Ag2ZnGeTe4 in I-4, No. 82, sheared by +1.2% between the [100] and [001] axes / GGA-PBEsol / energy relative to the unstrained cell 0.310 meV/atom / shear stress 0.280 GPa
wurtzite BAs in P63mc, -3% uniaxial strain along [0001] / CHGNet 0.3.0 (machine-learned potential) / energy relative to the unstrained cell 6.330 meV/atom / uniaxial stress, positive in tension -4.795 GPa
Cd2Hg2ZnSe5 in Cm, No. 8, (001) biaxial strain, ε = -0.75% / LDA / energy relative to the unstrained cell 0.504 meV/atom / mean in-plane stress, positive in tension -0.407 GPa
NaSrAlH6 in F-43m, +4.5% shear strain between [001] and [110] / GGA-PBEsol / energy relative to the unstrained cell 1.851 meV/atom / shear stress 1.213 GPa
In3AlP4 in I-42m, No. 121, (100) biaxial strain, ε = -0.8% / GGA-PBEsol / energy relative to the unstrained cell 0.947 meV/atom / mean in-plane stress, positive in tension -0.797 GPa
chalcopyrite ZnSnN2 in I-42d, +1% biaxial strain in the (001) plane / r²SCAN / energy relative to the unstrained cell 1.397 meV/atom / mean in-plane stress, positive in tension 1.643 GPa
MgFeNi2C in P4/mmm, No. 123, -1.5% uniaxial strain parallel to [100] / MACE-MPA-0 (machine-learned potential) / energy relative to the unstrained cell 1.974 meV/atom / uniaxial stress, positive in tension -3.852 GPa
Y2ScInN4 in P4/mmm, No. 123, (001) biaxial strain, ε = +3% / MACE-MPA-0 (machine-learned potential) / energy relative to the unstrained cell 22.61 meV/atom / mean in-plane stress, positive in tension 8.176 GPa
CuBC4N4 in P-43m, No. 215, [001] axis strained by -4.5%, remaining dimensions unchanged / r2SCAN+D4 / energy relative to the unstrained cell 7.741 meV/atom / uniaxial stress, positive in tension -3.618 GPa
Sr4ZnCdBi4 in Cm, +3.6% biaxial strain in the (001) plane / PBE0 / energy relative to the unstrained cell 16.13 meV/atom / mean in-plane stress, positive in tension 2.022 GPa
SiP in P-3m1, No. 164, (0001) biaxial strain, ε = +1% / rev-vdW-DF2 / energy relative to the unstrained cell 2.315 meV/atom / mean in-plane stress, positive in tension 1.802 GPa
In5As2Sb3 in Imm2, No. 44, (001) biaxial strain, ε = -4.5% / GGA-PBEsol / energy relative to the unstrained cell 28.29 meV/atom / mean in-plane stress, positive in tension -3.309 GPa
rutile GeO2 in P42/mnm, No. 136, (110) biaxial strain, ε = -2.25% / rigid-ion Morse (force field) / energy relative to the unstrained cell 20.20 meV/atom / mean in-plane stress, positive in tension -15.95 GPa
In2GaAlP3Sb in Cm, -2% biaxial strain in the (001) plane / r²SCAN / energy relative to the unstrained cell 6.665 meV/atom / mean in-plane stress, positive in tension -2.188 GPa
In4TeSe2S in Cm, No. 8, (100) biaxial strain, ε = -3% / LDA / energy relative to the unstrained cell 13.73 meV/atom / mean in-plane stress, positive in tension -2.647 GPa
C in Fd-3m, -1.2% uniaxial strain along [111] / LDA / energy relative to the unstrained cell 4.065 meV/atom / uniaxial stress, positive in tension -15.63 GPa
Ga2AsSb in P-4m2, +2.25% biaxial strain in the (001) plane / PET-OMAD-S+D3(BJ) (machine-learned potential) / energy relative to the unstrained cell 6.090 meV/atom / mean in-plane stress, positive in tension 1.728 GPa
ZnO in P3m1, No. 156, (0001) biaxial strain, ε = -2.4% / GGA-PBEsol / energy relative to the unstrained cell 9.906 meV/atom / mean in-plane stress, positive in tension -5.625 GPa
SnGe5N8 in F-43m, No. 216, (001) biaxial strain, ε = -1.6% / PET-MAD-S 1.6 (machine-learned potential) / energy relative to the unstrained cell 5.865 meV/atom / mean in-plane stress, positive in tension -5.722 GPa
thortveitite (Sc2Si2O7), (100) biaxial strain, ε = +3% / r2SCAN+D3(BJ)-ATM / energy relative to the unstrained cell 16.91 meV/atom / mean in-plane stress, positive in tension 7.830 GPa
InAl2BN4 in P-42m, No. 111, (001) biaxial strain, ε = +1% / r²SCAN / energy relative to the unstrained cell 2.054 meV/atom / mean in-plane stress, positive in tension 3.331 GPa
Mg4GeSe5 in I4/m, No. 87, (001) biaxial strain, ε = +1% / LDA / energy relative to the unstrained cell 1.875 meV/atom / mean in-plane stress, positive in tension 1.536 GPa
cubic GaAs, sheared by +6.75% between the [001] and [110] axes / PBEsol+D3 / energy relative to the unstrained cell 17.43 meV/atom / shear stress 3.647 GPa
In3AlAs2Sb2 in Cmm2, No. 35, -0.5% uniaxial strain parallel to [010] / BEEF-vdW / energy relative to the unstrained cell 0.164 meV/atom / uniaxial stress, positive in tension -0.320 GPa
Y3CuSnS7 in P63, No. 173, (0001)-plane biaxial strain: +3%, cell clamped out of plane / r²SCAN / energy relative to the unstrained cell 17.31 meV/atom / mean in-plane stress, positive in tension 4.016 GPa
WAlS4 in Cmmm, No. 65, sheared by +5.4% between the [100] and [001] axes / MACE-MPA-0 (machine-learned potential) / energy relative to the unstrained cell 9.661 meV/atom / shear stress 2.985 GPa
rhombohedral KNbO3 in R3m, +1.6% biaxial strain in the (11-20) plane / MS0 / energy relative to the unstrained cell 3.988 meV/atom / mean in-plane stress, positive in tension 3.248 GPa
In3AlO6 in P-6m2, No. 187, [11-20] axis strained by +1.6%, remaining dimensions unchanged / r²SCAN / energy relative to the unstrained cell 2.299 meV/atom / uniaxial stress, positive in tension 4.177 GPa
Ga2O3 in Pbcn, No. 60, (100)-plane biaxial strain: +2%, cell clamped out of plane / GGA-PBEsol / energy relative to the unstrained cell 11.00 meV/atom / mean in-plane stress, positive in tension 8.824 GPa
PbTiF6 in Fm-3m, +3% uniaxial strain along [001] / GGA-PBEsol / energy relative to the unstrained cell 6.223 meV/atom / uniaxial stress, positive in tension 3.020 GPa
TaAu5 in C2/m, No. 12, (001) biaxial strain, ε = +1.5% / CHGNet 0.3.0 (machine-learned potential) (remark: doubtful: it relaxed to a cell whose proportions differ from the given one's by over 8%) / energy relative to the unstrained cell 1.831 meV/atom / mean in-plane stress, positive in tension 0.938 GPa
SrCO3 in R3m, No. 160, +0.75% uniaxial strain parallel to [0001] / GGA-PBEsol / energy relative to the unstrained cell 0.041 meV/atom / uniaxial stress, positive in tension 0.322 GPa